{"compound": "ordered Sn0.8Ge0.2Se2", "space_group": "C2/m, No. 12", "method": "rVV10", "lowest optical phonon at the zone centre (negative if imaginary) [cm⁻¹]": 23.24}
{"compound": "Ra2Si", "space_group": "Fm-3m, No. 225", "method": "HSE12s", "remark": "doubtful: the gap is so narrow that the bands may be crossed or inverted", "calculated band gap [eV]": 0.08}
{"compound": "Zr5Rh4Cu", "space_group": "P4/mmm", "system": "(110) surface, 4.6 Å film", "method": "HSE06", "calculated band gap [eV]": 0.00}
{"compound": "HfMgAs2", "space_group": "R3m, No. 160", "method": "PET-OMAD-S (machine-learned potential)", "shear modulus (Hill average) [GPa]": 17.68, "Young's modulus (Hill average) [GPa]": 49.41, "elastic constant C11 [GPa]": 126.9, "elastic constant C12 [GPa]": 54.89, "elastic constant C13 [GPa]": 60.66, "elastic constant C33 [GPa]": 116.5}
{"compound": "V3C2", "space_group": "R-3c, No. 167", "system": "neutral v_C center, 40 atoms/cell", "method": "rVV10", "density of states within about 0.4 eV of the Fermi level [states/eV per atom]": 0.591}
{"compound": "stannite-type copper zinc tin sulphide", "system": "Fe_Sn center, sublattice concentration 1/4", "method": "HSE06", "calculated widest gap near the Fermi level [eV]": 1.111, "calculated gap between filled and empty levels [eV]": 0.000, "net spin moment of the cell [μB]": 4, "largest spin moment on one atom [μB]": 3.817}
{"compound": "Al5Mn2Sc", "space_group": "I4/mmm, No. 139", "system": "(1 0 0) face, 9.8-Å-thick slab", "method": "PBEsol", "work function [eV]": 4.35}
{"compound": "Pd2PtY3Mg3", "space_group": "P31m, No. 157", "method": "HSE06", "density of states within about 0.4 eV of the Fermi level [states/eV per atom]": 0.588}
{"compound": "ordered Zr3In0.75Ga0.25", "space_group": "P4/mmm, No. 123", "system": "neutral V_Zr center (site 2 of 5), 32 atoms/cell", "method": "HSE06", "density of states within about 0.4 eV of the Fermi level [states/eV per atom]": 0.719}
{"compound": "SnNi2Zr", "space_group": "P63/mmc, No. 194", "system": "(10-10) face, 3.7-Å-thick slab", "expt.": "bulk SnNi2Zr (Heusler, Fm-3m): band gap = 0 eV (a metal, no gap)", "method": "HSE06", "calculated band gap [eV]": 0.00}
{"compound": "Pt2Rh4Sc2B", "space_group": "I4/mmm, No. 139", "system": "(1 0 1) face, 13.8-Å-thick slab", "method": "r2SCAN", "surface energy [J/m²]": 2.20}
{"compound": "Y2Mg6Ca", "space_group": "P-31m, No. 162", "system": "neutral Mg_i center, 54 atoms/cell", "method": "HSE06", "density of states within about 0.4 eV of the Fermi level [states/eV per atom]": 0.666}
{"compound": "ordered Sn0.5Ge0.5", "space_group": "P-4m2, No. 115", "system": "neutral V_Ge center (next to 4 Sn), 32-atom cell, Ge-rich growth conditions", "method": "SevenNet-0 (machine-learned potential)", "formation energy [eV]": 0.42}
{"compound": "MoFe2", "space_group": "P63/mmc, No. 194", "system": "(10-10) face, 12.0-Å-thick slab", "method": "r2SCAN", "remark": "doubtful", "work function [eV]": 4.29}
{"compound": "SnBeSb2", "space_group": "I-42d, No. 122", "system": "(1 1 0) face, 14.9-Å-thick slab", "method": "rev-vdW-DF2", "remark": "doubtful", "work function [eV]": 4.68}
{"compound": "HgGa4As4S", "space_group": "Cm", "system": "neutral Ga vacancy (site 3 of 4), 30-atom cell", "method": "r2SCAN", "calculated widest gap near the Fermi level [eV]": 0.260, "calculated gap between filled and empty levels [eV]": 0.000}